Computed values

Task: estimate the DFT-HSE06 result for LiH$_2$AsO$_4$ (Pna2$_1$, No. 33).
Answer: high-frequency relative permittivity 2.34, refractive index 1.53, birefringence 0.028, sub-bandgap reflectance 0.044 and electronic dipole polarizability 6.65 Å³ per formula unit

Q: What does DFT-HSE06 give for Ba$_3$Ti$_3$O$_6$(BO$_3$)$_2$ (P-62m, No. 189)?
A: The high-frequency relative permittivity is 4.21, the refractive index is 2.05, the birefringence is 0.147, the sub-bandgap reflectance is 0.119 and the electronic dipole polarizability is 31.6 Å³ per formula unit.

Q: What does DFT-HSE06 give for Sr$_2$NBr (R-3m, No. 166)?
A: The high-frequency relative permittivity is 4.35, the refractive index is 2.09, the birefringence is 0.037, the sub-bandgap reflectance is 0.124 and the electronic dipole polarizability is 12.4 Å³ per formula unit.

Q: What does r2SCAN+U and HSE06 give for La$_2$FeGeO$_6$ (P-1, No. 2)?
A: The high-frequency relative permittivity is 4.46, the ionic dielectric constant is 21.9, the refractive index is 2.11, the birefringence is 0.051, the sub-bandgap reflectance is 0.128 and the electronic dipole polarizability is 15.5 Å³ per formula unit.

Task: estimate the r2SCAN and HSE06 result for CaAg(SeO$_4$)$_2$ (C2/m, No. 12).
Answer: high-frequency relative permittivity 3.30, refractive index 1.82, birefringence 0.227, sub-bandgap reflectance 0.084, electronic dipole polarizability 18.4 Å³ per formula unit and highest longitudinal-optic (LO) polar mode frequency 958 cm⁻¹

Task: estimate the DFT-HSE06 result for Pd$_2$In$_2$O$_7$ pyrochlore.
Answer: high-frequency relative permittivity 7.19, refractive index 2.68, birefringence 0.000, sub-bandgap reflectance 0.209 and electronic dipole polarizability 19.8 Å³ per formula unit

Experiment gives FeTiO3 (ilmenite, R-3) a refractive index of 2.7 (at 589 nm, in the basal plane).
Q: What does DFT-HSE06 give for perovskite FeTiO$_3$ (Pnma, No. 62)?
A: The high-frequency relative permittivity is 6.11, the refractive index is 2.47, the birefringence is 0.022, the sub-bandgap reflectance is 0.180 and the electronic dipole polarizability is 7.63 Å³ per formula unit.

Task: estimate the DFT-r2SCAN result for YIn(AsO$_4$)$_2$ (I-4m2, No. 119).
Answer: high-frequency relative permittivity 3.54, ionic dielectric constant 6.54, refractive index 1.88, birefringence 0.127, sub-bandgap reflectance 0.093 and electronic dipole polarizability 16.6 Å³ per formula unit

Task: estimate the DFT-r2SCAN result for LiBaPO$_4$ (P31c, No. 159).
Answer: high-frequency relative permittivity 2.70, ionic dielectric constant 5.85, refractive index 1.64, birefringence 0.019, sub-bandgap reflectance 0.059 and electronic dipole polarizability 8.49 Å³ per formula unit

Q: What does r2SCAN+U and HSE06 give for NiV$_3$O$_8$ (P1, No. 1)?
A: The high-frequency relative permittivity is 5.62, the ionic dielectric constant is 21.5, the refractive index is 2.37, the birefringence is 0.300, the sub-bandgap reflectance is 0.165 and the electronic dipole polarizability is 19.8 Å³ per formula unit.

Task: estimate the DFT-HSE06 result for BaCo$_2$(AsO$_4$)$_2$ (R-3, No. 148).
Answer: high-frequency relative permittivity 3.32, refractive index 1.82, birefringence 0.051, sub-bandgap reflectance 0.085 and electronic dipole polarizability 17.8 Å³ per formula unit

Task: estimate the DFT-HSE06 result for AsPO$_4$ (Pnma, No. 62).
Answer: high-frequency relative permittivity 3.14, refractive index 1.77, birefringence 0.104, sub-bandgap reflectance 0.077 and electronic dipole polarizability 7.38 Å³ per formula unit

Q: What does r2SCAN and r2SCAN+rVV10 give for Sb$_2$F$_7$ (P2$_1$/m, No. 11)?
A: The high-frequency relative permittivity is 2.66, the ionic dielectric constant is 18.7, the refractive index is 1.63, the birefringence is 0.116, the sub-bandgap reflectance is 0.057 and the electronic dipole polarizability is 11.3 Å³ per formula unit.

Task: estimate the DFT-HSE06 result for Bi$_2$O$_2$S (P-3m1, No. 164).
Answer: high-frequency relative permittivity 8.89, refractive index 2.98, birefringence 0.029, sub-bandgap reflectance 0.248 and electronic dipole polarizability 16.0 Å³ per formula unit

Q: What does DFT-HSE06 give for Ba$_2$Ru$_3$O$_{10}$ (C2/m, No. 12)?
A: The high-frequency relative permittivity is 6.85, the refractive index is 2.62, the birefringence is 0.940, the sub-bandgap reflectance is 0.200 and the electronic dipole polarizability is 33.7 Å³ per formula unit.

As measured, PbI2 (2H, P-3m1) has an electronic permittivity of 6.1 (in the basal plane). As measured, PbI2 (P-3m1) has a refractive index of 2.7.
Task: estimate the DFT-HSE06 result for 4H-PbI$_2$.
Answer: high-frequency relative permittivity 5.48, refractive index 2.34, birefringence 0.301, sub-bandgap reflectance 0.161 and electronic dipole polarizability 18.2 Å³ per formula unit

Q: What does DFT-r2SCAN give for BaAlSiH (P3m1)?
A: The high-frequency relative permittivity is 12.0, the ionic dielectric constant is 5.57, the refractive index is 3.47, the birefringence is 0.358, the sub-bandgap reflectance is 0.305 and the electronic dipole polarizability is 15.9 Å³ per formula unit.

Task: estimate the DFT-HSE06 result for MoP2O8 (P21212).
Answer: high-frequency relative permittivity 2.87, refractive index 1.69, birefringence 0.072, sub-bandgap reflectance 0.066 and electronic dipole polarizability 12.5 Å³ per formula unit

Q: What does DFT-HSE06 give for Sn$_3$W(PO$_4$)$_6$ (R3, No. 146)?
A: The high-frequency relative permittivity is 2.82, the refractive index is 1.68, the birefringence is 0.013, the sub-bandgap reflectance is 0.064 and the electronic dipole polarizability is 42.3 Å³ per formula unit.

Task: estimate the DFT-r2SCAN result for BaLa$_2$ZnS$_5$ (I4/mcm, No. 140).
Answer: high-frequency relative permittivity 6.25, ionic dielectric constant 14.8, refractive index 2.50, birefringence 0.044, sub-bandgap reflectance 0.184 and electronic dipole polarizability 33.3 Å³ per formula unit

Task: estimate the r2SCAN and HSE06 result for RbNi(CN)2Br (I4/mmm) (remark: has imaginary modes).
Answer: high-frequency relative permittivity 3.03, refractive index 1.74, birefringence 0.032, sub-bandgap reflectance 0.073, electronic dipole polarizability 13.8 Å³ per formula unit and highest longitudinal-optic (LO) polar mode frequency 2202 cm⁻¹

Task: estimate the DFT-r2SCAN result for Y3Au3Sb4 (I-43d).
Answer: high-frequency relative permittivity 22.6, ionic dielectric constant 8.18, refractive index 4.76, birefringence 0.000, sub-bandgap reflectance 0.426 and electronic dipole polarizability 51.0 Å³ per formula unit

Task: estimate the r2SCAN and r2SCAN+rVV10 result for Bi$_2$In$_4$S$_9$ (P2$_1$/m, No. 11).
Answer: high-frequency relative permittivity 8.15, ionic dielectric constant 21.7, refractive index 2.85, birefringence 0.209, sub-bandgap reflectance 0.231 and electronic dipole polarizability 59.2 Å³ per formula unit

Q: What does DFT-HSE06 give for Rb$_4$B$_9$S$_9$ (P-1, No. 2)?
A: The high-frequency relative permittivity is 3.30, the refractive index is 1.82, the birefringence is 0.077, the sub-bandgap reflectance is 0.084 and the electronic dipole polarizability is 51.6 Å³ per formula unit.